TM run on CdHg4Zn3Te8 (Cmm2), neutral Zn vacancy (site 1 of 2), 32-atom cell, from the pure elements (remark: doubtful: it includes the strain energy of another functional's geometry) finished: formation enthalpy = 1.64 eV
BEEF-vdW run on half-Heusler TiRhSb finished: minimum optical phonon frequency ω_min at the Γ point (imaginary modes negative) = 195.5 1/cm
DFT-r2SCAN run on monoclinic ScNiF5 (#15), neutral nickel vacancy, 28-atom simulation cell (remark: not the ground state; doubtful: the run may have ended in a false, metastable or unconverged electronic or spin state) finished: total spin moment per cell = 8 μ_B, max. atomic spin moment m_s = 2.149 μ_B
DFT-HSE06 run on orthorhombic Pt5In2 (#66), (010)-oriented surface, d_slab = 12.2 Å finished: E_vac − E_F = 4.77 eV